DFT results

Calculations on an As dangling bond (backed by one Al, one Ga and one In) with O in place of the As near the interface of Al2O3 on As-terminated In0.5Ga0.5As(001) (0.8 Å into the In0.5Ga0.5As from interface 2, the lower As-terminated (001) face of In0.5Ga0.5As against Al2O3) with r²SCAN (remark: one site in one model; the same calculation in HSE06 missed its lab check) yield a transition level above valence band of In0.5Ga0.5As (0/-2) of 0.10 eV.